Calculated properties

Within HSE06 hybrid DFT, CsMgBr₃ (P6₃/mmc) is found to have a calculated E$_{g}$ (direct) of 5.47 eV and a calculated E$_{g}$ (with SOC) of 5.45 eV.
TlNdSe$_{2}$ (R$\bar{3}$m, #166) was studied in HSE06 hybrid DFT (remark: 4f levels left out), where its calculated E$_{g}$ (direct) equals 2.44 eV, its calculated E$_{g}$ (with SOC) equals 1.61 eV and its calculated spin-orbit-corrected direct band-gap energy equals 2.28 eV.
Within HSE06 hybrid DFT, Rb$_{2}$Pm$_{2}$HfSe$_{6}$ (C2/m, #12) (remark: 4f levels left out) is found to have a calculated E$_{g}$ (direct) of 2.75 eV, a calculated E$_{g}$ (with SOC) of 2.23 eV and a calculated spin-orbit-corrected direct band-gap energy of 2.73 eV.
CsNaSe$_{3}$ (Cmc2$_{1}$, #36) was studied in r2SCAN+rVV10, where its calculated E$_{g}$ (direct) equals 1.36 eV.
C10H5Cl2NO2 (P-1) was studied in HSE06 hybrid DFT, where its calculated E$_{g}$ (direct) equals 3.70 eV and its calculated E$_{g}$ (with SOC) equals 3.70 eV.
Within HSE06 hybrid DFT, KLiPtCl6 (P312) is found to have a calculated E$_{g}$ (direct) of 3.48 eV, a calculated E$_{g}$ (with SOC) of 3.35 eV and a calculated spin-orbit-corrected direct band-gap energy of 3.37 eV.
Rb3ZnO3 (C2/m) was studied in HSE06 hybrid DFT, where its calculated E$_{g}$ (direct) equals 0.96 eV.
Within HSE06 hybrid DFT, NpO2Br (P21/m) is found to have a calculated E$_{g}$ (direct) of 2.39 eV.
Within HSE06 hybrid DFT, KNa$_{2}$NpO$_{4}$ (Fmmm, #69) is found to have a calculated E$_{g}$ (direct) of 3.32 eV.
Within r2SCAN meta-GGA, Na2HfSeS2 (C2/m) is found to have a calculated E$_{g}$ (direct) of 2.55 eV and a calculated E$_{g}$ (with SOC) of 2.23 eV.
LiMnGeO$_{4}$ (Imma, #74) was studied in HSE06 hybrid DFT, where its calculated E$_{g}$ (direct) equals 3.10 eV.
Cs3Y2PuSe6 (C2/m) was studied in HSE06 hybrid DFT, where its calculated E$_{g}$ (direct) equals 2.75 eV.
RbLiOsO4 (I-4) was studied in r2SCAN meta-GGA, where its calculated E$_{g}$ (direct) equals 1.43 eV and its calculated E$_{g}$ (with SOC) equals 1.26 eV.
Within r2SCAN+U, Rb4VF6 (R-3c) is found to have a calculated E$_{g}$ (direct) of 1.92 eV.
Within r2SCAN meta-GGA, Cs$_{3}$RbCu$_{2}$F$_{9}$ (P$\bar{3}$m1, #164) is found to have a calculated E$_{g}$ (direct) of 0.54 eV.
Li$_{2}$Ti$_{2}$(PO$_{4}$)$_{3}$ (Pbcn, #60) was studied in r2SCAN+U, where its calculated E$_{g}$ (direct) equals 0.10 eV.